Simulation summary

At the optB88-vdW//rev-vdW-DF2 level, the reaction Ru(EtCp)(dmpd)* + O* → Ru(cyclo[C(CHCH3)CHCHCHCH])(dmpd)* + OH* on Ru(0001) precovered with 7.5 O per nm² (1.59 nm² cell, dmpd: 2,4-dimethylpentadienyl) (remark: the same calculation in rev-vdW-DF2 missed its lab check on clean surfaces' barriers; the barrier may be too high, as the path starts above the reactants' lowest state) shows a reaction barrier referenced to the separately adsorbed reactants of 1.52 eV. According to rev-vdW-DF2, the reaction Mo(C2H5)F4* + H* → MoF4* + C2H6* on the Mo(110) surface (remark: this method missed its lab check) has a reaction barrier referenced to the separately adsorbed reactants of 1.14 eV. According to r2SCAN+rVV10//rev-vdW-DF2, the reaction Ir(CH2CHCH2)3* + O* → Ir(CH2CHCH2)2* + CH2CH(CH2)O* on the Ir(111) surface (remark: the same calculation in rev-vdW-DF2 missed its lab check; only an estimate, as no saddle converged) has a reaction barrier referenced to the separately adsorbed reactants of 0.48 eV.